| Formula | Symmetry | Functional | Result |
|---|---|---|---|
| tetragonal TcZn3Zr4 | P4/mmm, tetragonal | r2SCAN | mean Bader basin volume (Zr) 15.9 Å³; mean Bader basin volume (Tc) 22.8 Å³; mean Bader basin volume (Zn) 19.9 Å³ |
| tetragonal Ag9Cu | P4/mmm, tetragonal | r2SCAN | nearest neighbours (Cu–Ag) 2.68 Å; nearest neighbours (Ag–Ag) 2.89 Å |
| tetragonal NbRh2Sn | I4/mmm, tetragonal | r2SCAN | interband ε2 (0.5 eV) 40; interband ε2 (0.75 eV) 38; interband ε2 (1 eV) 27; interband ε2 (1.25 eV) 20; interband ε2 (1.5 eV) 20; interband ε2 (2 eV) 21 |
| Mg2RhAg2 | Cmmm | r2SCAN | absorption of a small sphere in water (400 to 700 nm) 24 μm²/μm³; absorption of a small sphere in water (700 to 1350 nm) 4.0 μm²/μm³ |